| Compound | Symmetry | Method | Result | observed |
|---|---|---|---|---|
| MnAgO2 | C2/m | r2SCAN | E_AFM − E_FM at the same geometry -55.8 meV per magnetic atom; change in E_AFM − E_FM per 1% volume expansion 1.65 meV per magnetic atom; (V_↑↑ − V_↑↓)/V_↑↓ 0.47 %; ferromagnetic moment size normalised to that in the antiparallel configuration 1.01 | - |
| Fe2VB2 | Pmmn | r2SCAN | heat of formation -0.47 eV atom⁻¹ | - |
| AuRbAs2 | Cmce | r²SCAN+rVV10 | heat of formation -0.37 eV atom⁻¹ | - |
| Sr2AgCs2I5 | P4/mmm | rev-vdW-DF2 | heat of formation -1.31 eV atom⁻¹ | - |
| GaPb2O3Cl | R32 | HSE06+D3 | computed VBM–CBM gap 3.37 eV | - |
| thallous chloride | Fm-3m | PBE | heat of formation -1.05 eV atom⁻¹ | TlCl (Pm-3m): formation enthalpy -204.1 kJ/mol (298 K) |
| Hf3TeSe2S3 | Cmc21 | r²SCAN+rVV10 | density 6.58 g/cm^3; energy relative to the most stable decomposition products 16 meV per atom; cohesive energy (E_coh) 5.70 eV atom⁻¹ | - |
| Au3LaSi | I4mm | r2SCAN | heat of formation -0.68 eV atom⁻¹ | - |